Pd9AuSn2 in P4/mmm was studied in r2SCAN meta-GGA, where its real part of the relative permittivity at 633 nm equals -8.8 and its absorptive part ε2 of the complex permittivity for 633 nm light equals 22.
La3In2Al in P-3m1 was studied in r2SCAN meta-GGA, where its real part of the relative permittivity at 633 nm equals -1.9 and its absorptive part ε2 of the complex permittivity for 633 nm light equals 20.
Pt8Al2Ge in C2/m was studied in r2SCAN meta-GGA, where its real part of the relative permittivity at 633 nm equals -5.2 and its absorptive part ε2 of the complex permittivity for 633 nm light equals 22.
Within r2SCAN meta-GGA, L12 Pd3Ag is found to have a real part of the relative permittivity at 633 nm of -11 and an absorptive part ε2 of the complex permittivity for 633 nm light of 17.